## NbWTe₄ (P6̄m2), -2% biaxial strain in the (0001) plane
rev-vdW-DF2 results
unit-cell edge length a: 3.541 Å
cell parameter along the c axis: 14.13 Å
ρ: 8.520 g/cm^3
average nearest-neighbor distance: 2.766 Å
smallest first-neighbour distance of tungsten: 2.743 Å
maximum distance from W to its first-shell neighbors: 2.743 Å

## FeNi₂ (I4/mmm)
GGA-PBEsol results
mean atomic volume: 10.6 Å3/atom

## PbVO₂Se (P4/mmm), on the lattice of PbZrO2Se
GGA-PBEsol results
average nearest-neighbor distance: 2.369 Å
⟨dNN⟩ (V site, 4-fold coordination): 2.069 Å

## Sc2GaAlO6 (R3)
GGA-PBE results
remark: doubtful: it includes the strain energy of another functional's geometry
E_form: -2.91 eV atom⁻¹

## Ba₂OsAlO₆ (Fm3̄m)
LDA results
remark: not the ground state; doubtful: it includes the strain energy of another functional's geometry
E_form: -2.64 eV atom⁻¹

## ordered Sc₀.₇₅In₀.₂₅N (I4/mmm)
MACE-MPA-0 (machine-learned potential) results
mean atomic volume: 11.8 Å3/atom

## TaMo₃S₈ (P6̄m2), +4.5% uniaxial strain along [0001], other dimensions held
GFN1-xTB (tight binding) results
remark: doubtful: it relaxed to a cell whose proportions differ from the given one's by over 8%
density of states within about 0.4 eV of the Fermi energy: 0.204 states/eV per atom
energy relative to the unstrained structure: 7.268 meV per atom
uniaxial stress (tension positive): 2.540 GPa

## VWB₄ (P6̄m2)
PET-OMat-S (machine-learned potential) results
GH: 218.4 GPa
E_Hill: 524.0 GPa
elastic stiffness c11: 567.1 GPa
elastic stiffness c12: 110.4 GPa
elastic stiffness c13: 168.9 GPa
elastic stiffness c33: 593.2 GPa